With r2SCAN + T-matrix and Boltzmann transport, we obtain for a phosphorus-on-arsenic substitution (P_As) in zinc-blende AlAs (space group F-43m) (defect conc. 1E20/cm³, charge 0) (remark: this method missed its lab check) a κL reduction at room temperature of 36 % and a defect-induced thermal resistivity at room temperature of 5.7 m K/kW.

With RPBE, we obtain for C (space group Fd-3m) (relaxed (111)[11-2] shear, constant hydrostatic P = 8 GPa, stress and strain measured from the pressurized state) a τ_true(γ = 21%) of 79.1 GPa, a τ_true(γ = 24.5%) of 85.4 GPa, a τ_true(γ = 28%) of 89.8 GPa, a τ_true(γ = 31.5%) of 92.7 GPa, a τ_true(γ = 32.5%) of 92.9 GPa and a τ_true(γ = 33.2%) of 92.8 GPa.

With r2SCAN+rVV10, we obtain for the band of the Si-H stretch of SiH bonded to three Si (one mode per cell) at the reacting site after the step GeH3* → GeH* + H2(g) (at two bonded surface atoms (Si-GeH3 and Si-H)) on H/Si(110) (H-capped everywhere but the reacting site) (A_cell = 1.3 nm²) (remark: the product may have lower forms) a harmonic frequency of 2183 cm⁻¹, a fundamental frequency in the Morse oscillator model of 2104 cm⁻¹ and an ω_harm (D in place of H) of 1570 cm⁻¹.

Calculations on a nitrogen interstitial (N_i) in 4H-CSi (4H, q = -1) with DFT (r2SCAN) (remark: such values missed their lab check; the frozen core may make Si's shifts 10 to 20% too large) yield an initial-state chemical shift of the silicon 2p binding energy for one atom 3.3 Å from the centre of the defect, referenced to the perfect lattice of -0.21 eV and an initial-state chemical shift of the silicon 2p binding energy for one atom 3.6 Å from the centre of the defect, referenced to the perfect lattice of -0.62 eV.